Relaxed structures from a DFT study of the reaction Sb2(g) → Sb2* (adsorption of a growth species) on clean InAs(110)

They can include metastable forms and reference structures, such as a clean host or a free molecule. Learned potentials proposed many of the starting structures, and made any amorphous part.

A slab (As30H12In30Sb2), relaxed in r2SCAN+rVV10 with the first 24 atoms held:
74
Lattice="12.9031 0 0 0 12.1652 0 0 0 25" pbc="T T F"
H 0 1.01 6
H 4.301 1.01 6
H 8.602 1.01 6
H 0 7.093 6
H 4.301 7.093 6
H 8.602 7.093 6
H 2.151 3.679 6.18
H 6.452 3.679 6.18
H 10.753 3.679 6.18
H 2.151 9.761 6.18
H 6.452 9.761 6.18
H 10.753 9.761 6.18
In 0 0 7.429
In 4.301 0 7.429
In 8.602 0 7.429
As 2.151 4.562 7.429
As 6.452 4.562 7.429
As 10.753 4.562 7.429
In 0 6.083 7.429
In 4.301 6.083 7.429
In 8.602 6.083 7.429
As 2.151 10.645 7.429
As 6.452 10.645 7.429
As 10.753 10.645 7.429
In 2.149 2.947 9.522
In 10.764 2.936 9.499
In 6.445 2.963 9.55
In 2.147 9.019 9.533
In 6.453 9.026 9.524
In 10.75 9.015 9.533
As 0.005 1.409 9.605
As 4.305 1.417 9.619
As 8.598 1.433 9.611
As 0.002 7.497 9.634
As 4.304 7.509 9.602
As 8.593 7.507 9.603
As 10.748 4.527 11.608
As 2.157 4.466 11.692
As 6.436 4.476 11.745
As 2.173 10.473 11.74
As 6.48 10.461 11.732
As 10.716 10.468 11.737
In 12.896 11.938 11.655
In 4.333 11.991 11.706
In 8.589 12.032 11.711
In 0.022 6.018 11.82
In 4.286 6.025 11.755
In 8.583 6.023 11.756
In 10.77 2.886 13.63
As 12.85 1.332 13.719
In 2.115 2.747 13.702
As 4.328 1.357 13.844
As 8.59 1.409 13.852
In 6.438 2.924 13.907
As 4.25 7.632 13.889
As 8.67 7.487 13.971
As 12.896 7.601 13.977
In 6.487 9.035 14
In 2.061 9.245 14.124
In 10.783 9.179 14.087
In 4.511 5.64 15.512
In 8.524 5.433 15.598
In 8.576 11.64 15.623
As 2.205 4.436 15.692
In 4.24 11.631 15.651
As 10.874 4.254 15.874
In 12.736 0.123 16.047
In 0.035 5.909 15.963
As 6.428 4.125 16.326
As 6.418 10.345 16.306
As 10.765 10.489 16.368
As 1.971 10.622 16.395
Sb 11.826 2.513 17.712
Sb 1.105 4.29 18.141

A slab (As30H12In30Sb2), relaxed in r2SCAN+rVV10 with the first 24 atoms held:
74
Lattice="12.9031 0 0 0 12.1652 0 0 0 25" pbc="T T F"
H 0 1.01 6
H 4.301 1.01 6
H 8.602 1.01 6
H 0 7.093 6
H 4.301 7.093 6
H 8.602 7.093 6
H 2.151 3.679 6.18
H 6.452 3.679 6.18
H 10.753 3.679 6.18
H 2.151 9.761 6.18
H 6.452 9.761 6.18
H 10.753 9.761 6.18
In 0 0 7.429
In 4.301 0 7.429
In 8.602 0 7.429
As 2.151 4.562 7.429
As 6.452 4.562 7.429
As 10.753 4.562 7.429
In 0 6.083 7.429
In 4.301 6.083 7.429
In 8.602 6.083 7.429
As 2.151 10.645 7.429
As 6.452 10.645 7.429
As 10.753 10.645 7.429
In 2.152 2.946 9.522
In 6.44 2.936 9.499
In 10.758 2.963 9.549
In 2.153 9.019 9.533
In 6.454 9.015 9.533
In 10.751 9.027 9.524
As 4.296 1.409 9.605
As 8.605 1.433 9.612
As 12.898 1.417 9.619
As 4.299 7.497 9.633
As 8.611 7.507 9.603
As 12.9 7.509 9.602
As 6.455 4.527 11.608
As 2.144 4.467 11.691
As 10.767 4.476 11.745
As 2.126 10.474 11.74
As 6.487 10.467 11.738
As 10.724 10.461 11.733
In 4.307 11.937 11.654
In 8.614 12.032 11.712
In 12.87 11.991 11.706
In 0.014 6.025 11.755
In 4.279 6.019 11.819
In 8.62 6.023 11.755
In 6.434 2.884 13.629
As 4.354 1.331 13.719
In 2.189 2.749 13.702
As 12.878 1.359 13.843
As 8.615 1.409 13.852
In 10.766 2.925 13.907
As 0.05 7.633 13.888
As 8.533 7.488 13.97
As 4.305 7.6 13.977
In 10.716 9.035 14.001
In 2.239 9.246 14.124
In 6.42 9.177 14.088
In 12.689 5.643 15.514
In 8.674 5.434 15.597
In 0.061 11.634 15.65
In 8.628 11.64 15.624
As 2.086 4.426 15.703
As 6.323 4.254 15.871
In 4.467 0.12 16.047
In 4.253 5.902 15.957
As 10.772 4.128 16.325
As 10.786 10.347 16.306
As 6.439 10.488 16.368
As 2.328 10.622 16.396
Sb 5.376 2.513 17.711
Sb 3.202 4.293 18.151

A slab (As30H12In30Sb2), relaxed in r2SCAN+rVV10 with the first 24 atoms held:
74
Lattice="12.9031 0 0 0 12.1652 0 0 0 25" pbc="T T F"
H 0 1.01 6
H 4.301 1.01 6
H 8.602 1.01 6
H 0 7.093 6
H 4.301 7.093 6
H 8.602 7.093 6
H 2.151 3.679 6.18
H 6.452 3.679 6.18
H 10.753 3.679 6.18
H 2.151 9.761 6.18
H 6.452 9.761 6.18
H 10.753 9.761 6.18
In 0 0 7.429
In 4.301 0 7.429
In 8.602 0 7.429
As 2.151 4.562 7.429
As 6.452 4.562 7.429
As 10.753 4.562 7.429
In 0 6.083 7.429
In 4.301 6.083 7.429
In 8.602 6.083 7.429
As 2.151 10.645 7.429
As 6.452 10.645 7.429
As 10.753 10.645 7.429
In 2.145 2.937 9.531
In 6.469 2.949 9.539
In 10.747 2.952 9.535
In 2.159 9.022 9.515
In 6.444 9.038 9.545
In 10.74 9.039 9.542
As 4.311 1.439 9.603
As 8.609 1.418 9.608
As 12.894 1.427 9.608
As 4.304 7.497 9.602
As 8.597 7.502 9.621
As 12.896 7.518 9.597
As 2.141 4.423 11.718
As 10.757 4.389 11.749
In 4.333 5.9 11.677
In 8.614 5.948 11.737
In 12.887 5.937 11.679
As 6.438 10.544 11.733
As 10.735 10.535 11.736
As 2.163 10.574 11.658
In 12.89 12.058 11.726
As 6.481 4.392 11.752
In 4.309 12.124 11.757
In 8.58 12.084 11.753
In 2.221 8.959 13.734
As 0.04 7.481 13.79
As 4.344 7.453 13.756
As 0.013 1.361 13.938
As 4.229 1.541 13.92
As 8.535 1.465 13.909
As 8.626 7.492 13.881
In 6.455 9.008 13.913
In 10.785 8.997 13.912
In 10.745 2.92 13.996
In 2.023 3.103 14.032
In 6.389 3.092 14.102
In 8.643 11.609 15.538
In 4.486 11.681 15.519
In 8.638 5.539 15.631
In 12.844 11.51 15.61
In 12.843 5.747 15.737
In 4.3 6.064 15.984
As 2.301 10.29 16.049
As 10.794 4.221 16.279
As 10.729 10.21 16.3
As 6.514 10.275 16.271
As 2.367 4.236 16.423
As 6.409 4.447 16.38
Sb 3.244 8.285 17.71
Sb 1.368 6.253 18.072

A slab (As30H12In30Sb2), relaxed in r2SCAN+rVV10 with the first 24 atoms held:
74
Lattice="12.9031 0 0 0 12.1652 0 0 0 25" pbc="T T F"
H 0 1.01 6
H 4.301 1.01 6
H 8.602 1.01 6
H 0 7.093 6
H 4.301 7.093 6
H 8.602 7.093 6
H 2.151 3.679 6.18
H 6.452 3.679 6.18
H 10.753 3.679 6.18
H 2.151 9.761 6.18
H 6.452 9.761 6.18
H 10.753 9.761 6.18
In 0 0 7.429
In 4.301 0 7.429
In 8.602 0 7.429
As 2.151 4.562 7.429
As 6.452 4.562 7.429
As 10.753 4.562 7.429
In 0 6.083 7.429
In 4.301 6.083 7.429
In 8.602 6.083 7.429
As 2.151 10.645 7.429
As 6.452 10.645 7.429
As 10.753 10.645 7.429
In 2.156 2.937 9.531
In 10.735 2.949 9.539
In 6.458 2.952 9.536
In 2.142 9.022 9.515
In 6.464 9.039 9.542
In 10.761 9.038 9.545
As 4.311 1.427 9.608
As 8.596 1.417 9.608
As 12.894 1.439 9.602
As 4.309 7.518 9.597
As 8.608 7.501 9.621
As 12.9 7.497 9.602
As 2.16 4.423 11.717
As 6.448 4.389 11.749
In 4.318 5.938 11.679
In 8.59 5.948 11.738
In 12.871 5.9 11.677
As 6.47 10.534 11.736
As 10.766 10.544 11.734
As 2.138 10.574 11.658
In 4.315 12.057 11.726
As 10.723 4.392 11.752
In 8.625 12.084 11.753
In 12.896 12.124 11.756
In 2.081 8.959 13.733
As 4.261 7.48 13.791
As 12.861 7.453 13.757
As 4.289 1.36 13.937
As 0.071 1.541 13.92
As 8.67 1.465 13.908
As 8.579 7.491 13.881
In 6.419 8.996 13.912
In 10.75 9.008 13.913
In 6.46 2.92 13.997
In 2.279 3.102 14.029
In 10.815 3.093 14.102
In 8.561 11.609 15.538
In 12.718 11.681 15.518
In 8.566 5.539 15.633
In 4.359 11.509 15.61
In 4.357 5.744 15.736
In 0.001 6.064 15.985
As 2 10.288 16.048
As 6.41 4.221 16.279
As 6.475 10.21 16.3
As 10.691 10.275 16.271
As 1.934 4.235 16.421
As 10.795 4.447 16.382
Sb 1.055 8.285 17.711
Sb 2.929 6.251 18.073

A slab (As30H12In30Sb2), relaxed in r2SCAN+rVV10 with the first 24 atoms held:
74
Lattice="12.9031 0 0 0 12.1652 0 0 0 25" pbc="T T F"
H 0 1.01 6
H 4.301 1.01 6
H 8.602 1.01 6
H 0 7.093 6
H 4.301 7.093 6
H 8.602 7.093 6
H 2.151 3.679 6.18
H 6.452 3.679 6.18
H 10.753 3.679 6.18
H 2.151 9.761 6.18
H 6.452 9.761 6.18
H 10.753 9.761 6.18
In 0 0 7.429
In 4.301 0 7.429
In 8.602 0 7.429
As 2.151 4.562 7.429
As 6.452 4.562 7.429
As 10.753 4.562 7.429
In 0 6.083 7.429
In 4.301 6.083 7.429
In 8.602 6.083 7.429
As 2.151 10.645 7.429
As 6.452 10.645 7.429
As 10.753 10.645 7.429
In 2.16 2.957 9.537
In 6.451 2.96 9.541
In 10.747 2.954 9.536
In 2.139 9.023 9.53
In 6.463 9.028 9.537
In 10.746 9.018 9.528
As 4.304 1.429 9.606
As 8.599 1.431 9.605
As 0.004 1.451 9.589
As 4.303 7.509 9.605
As 8.598 7.486 9.621
As 12.899 7.496 9.61
As 2.158 4.425 11.741
As 10.756 4.425 11.733
In 0.003 5.961 11.731
In 4.311 5.955 11.709
As 2.111 10.53 11.699
As 6.454 10.527 11.723
As 10.784 10.541 11.687
In 4.28 12.019 11.694
In 8.62 12.04 11.707
In 12.899 12.108 11.715
As 6.452 4.402 11.762
In 8.606 5.945 11.752
As 4.302 7.605 13.783
As 8.66 7.551 13.818
As 4.223 1.334 13.88
As 8.651 1.378 13.884
As 12.851 1.459 13.887
In 6.418 2.736 13.87
As 0.004 7.507 13.871
In 2.12 9.074 13.923
In 6.518 9.054 13.946
In 10.778 9.082 13.903
In 2.125 2.951 13.971
In 10.711 3.054 14.016
In 4.167 5.66 15.466
In 12.884 5.545 15.599
In 4.298 11.535 15.595
In 0.002 11.628 15.56
In 8.631 11.569 15.588
As 6.531 4.567 15.75
In 8.754 6.085 15.985
As 2.158 4.263 16.293
As 10.714 4.325 16.325
As 2.121 10.287 16.286
As 6.476 10.281 16.309
As 10.786 10.286 16.277
Sb 6.136 4.832 18.358
Sb 7.721 6.973 18.486

A slab (As30H12In30Sb2), relaxed in r2SCAN+rVV10 with the first 24 atoms held:
74
Lattice="12.9031 0 0 0 12.1652 0 0 0 25" pbc="T T F"
H 0 1.01 6
H 4.301 1.01 6
H 8.602 1.01 6
H 0 7.093 6
H 4.301 7.093 6
H 8.602 7.093 6
H 2.151 3.679 6.18
H 6.452 3.679 6.18
H 10.753 3.679 6.18
H 2.151 9.761 6.18
H 6.452 9.761 6.18
H 10.753 9.761 6.18
In 0 0 7.429
In 4.301 0 7.429
In 8.602 0 7.429
As 2.151 4.562 7.429
As 6.452 4.562 7.429
As 10.753 4.562 7.429
In 0 6.083 7.429
In 4.301 6.083 7.429
In 8.602 6.083 7.429
As 2.151 10.645 7.429
As 6.452 10.645 7.429
As 10.753 10.645 7.429
In 6.446 2.937 9.531
In 10.77 2.949 9.539
In 2.144 2.953 9.536
In 2.138 9.039 9.542
In 6.461 9.022 9.515
In 10.745 9.038 9.545
As 0.007 1.418 9.608
As 4.291 1.427 9.608
As 8.612 1.439 9.603
As 4.294 7.519 9.597
As 8.605 7.497 9.602
As 12.898 7.502 9.621
As 2.155 4.389 11.75
As 6.442 4.425 11.715
In 0.013 5.948 11.738
In 4.284 5.94 11.679
In 8.635 5.901 11.678
As 2.133 10.534 11.736
As 10.74 10.544 11.734
As 6.465 10.574 11.658
In 4.288 12.057 11.726
As 10.782 4.392 11.753
In 8.61 12.124 11.756
In 12.882 12.084 11.753
In 6.523 8.96 13.734
As 4.342 7.482 13.792
As 8.645 7.453 13.756
As 4.314 1.36 13.938
As 8.531 1.542 13.92
As 12.837 1.466 13.909
As 0.024 7.491 13.881
In 2.182 8.996 13.912
In 10.756 9.008 13.915
In 2.144 2.92 13.997
In 6.323 3.103 14.025
In 10.692 3.093 14.103
In 0.042 11.609 15.538
In 8.785 11.681 15.519
In 0.038 5.539 15.633
In 4.245 11.508 15.61
In 4.248 5.744 15.734
In 8.6 6.064 15.985
As 6.604 10.285 16.05
As 2.195 4.223 16.279
As 2.128 10.211 16.299
As 10.814 10.277 16.271
As 6.671 4.232 16.419
As 10.711 4.448 16.382
Sb 7.55 8.282 17.714
Sb 5.675 6.246 18.077
